HISS predicts that the (110) surface of La3AuZn2 in P4/mmm (5.3 Å film) has an E_vac − EF of 2.9 eV.
HSE06 gives the (0 0 1) surface of Al4Si in I4/m, #87 (14.1 Å thick film) an E_vac − EF of 4.2 eV.
HSE06 predicts that the (11-20) surface of NiCuAl3 in R3m, #160 (4.2 Å thick film) has an E_vac − EF of 4.4 eV.
r2SCAN+SOC gives the (11-20) surface of LaPtPdIn in P-6m2, #187 (11.5 Å thick film) an E_vac − EF of 3.6 eV.
HSEsol gives the (1 1 0) surface of Ba3Mg4La in P4/mmm, #123 (5.9 Å thick film) an E_vac − EF of 2.7 eV.
r2SCAN predicts that the (0 1 0) surface of Co6Ga5Al in Cmmm, #65 (18.1 Å thick film) has an E_vac − EF of 4.9 eV.
r2SCAN+rVV10 gives the (1 1 0) surface of YAuAgIn in F-43m, #216 (9.7 Å thick film) an E_vac − EF of 3.9 eV.
HSE12s predicts that the (11-20) surface of ZrNbCAs in P-3m1, #164 (6.7 Å thick film) (remark: doubtful: the differences between the cells may be largely numerical noise or rounding) has an E_vac − EF of 4.0 eV.
HSE06 predicts that a film with its surfaces parallel to the (110) planes of CaLaCuGa (~10 Å thick, outermost Ca replaced by Sr) has an E_vac − EF of 2.7 eV.
PBEsol gives the (11-20) surface of Co3PtNi2 in P3m1, #156 (5.1 Å thick film) an E_vac − EF of 4.7 eV.
BEEF-vdW gives a film with its surfaces parallel to the (110) planes of Fe4IrAl5 (with a thickness of about 8 Å) an E_vac − EF of 4.8 eV.
LDA predicts that the (1 1 0) surface of Ag5Al2 in I4/mmm, #139 (10.8 Å thick film) has an E_vac − EF of 4.5 eV.
r2SCAN predicts that the (11-20) surface of Ir3Si2 in P-3m1, #164 (6.0 Å thick film) has an E_vac − EF of 5.1 eV.
LDA gives the (110) surface of Y2PdGa in Fm-3m (9.9 Å film) an E_vac − EF of 3.6 eV.
PBEsol predicts that the (11-20) surface of Ir2RhCo3 in P3m1, #156 (6.6 Å thick film) has an E_vac − EF of 4.6 eV.
TM predicts that the (1 0 0) surface of CrB-type ZrSi (9.3 Å thick film) has an E_vac − EF of 4.0 eV.
HSE06 gives a film with its surfaces parallel to the (11-20) planes of ScVB4 (~8 Å thick, outermost Sc replaced by Lu) an E_vac − EF of 4.2 eV.
PBEsol predicts that the (0001) surface of EuHg3 in P63/mmc (7.6 Å film) (remark: not the ground state) has an E_vac − EF of 3.8 eV.
r2SCAN+SOC gives the (1 0 0) surface of YRh2B2C in I4/mmm, #139 (5.6 Å thick film) an E_vac − EF of 4.2 eV.
PBEsol predicts that the (1 0 0) surface of InGa4Al in C2/m, #12 (10.2 Å thick film) has an E_vac − EF of 4.2 eV.
vdW-DF3-opt1 predicts that the (1 0 0) surface of Cu2SiTe3 in Imm2, #44 (8.4 Å thick film) has an E_vac − EF of 4.9 eV.
r2SCAN+D3(BJ)-ATM gives the (001) surface of Ca5Pd2 in C2/c (7.6 Å film) an E_vac − EF of 2.9 eV.
r2SCAN+rVV10 predicts that the (1 0 0) surface of VCoGe in Pnma, #62 (11.9 Å thick film) has an E_vac − EF of 4.1 eV.
rMS-RPBEl gives the (1 0 1) surface of Mg2Pt in I4/mcm, #140 (18.9 Å thick film) an E_vac − EF of 3.8 eV.